Computed values

formula  symmetry  system  theory  remark  result
LaMnSbO6  P312  (11-20) surface, 5.1 Å film  TASK  -  magnetic moment per atom 0.3 Bohr magnetons per atom
CdHgZnSe3  P1  neutral Zn vacancy (site 1 of 2), 24-atom cell  BLYP  doubtful  total spin magnetic moment of the cell 0.424 μ_B; maximum local spin moment 0.069 μ_B
Ni₂ZnSn₃Pb  Cm, no. 8  -  hybrid DFT (HSE06)  -  theoretical electronic band gap 0.0 eV
Cs₂KIrF₆  Fm-3m, no. 225  (110) face, d_slab = 9.6 Å  r2SCAN+SOC  -  IP 3.8 eV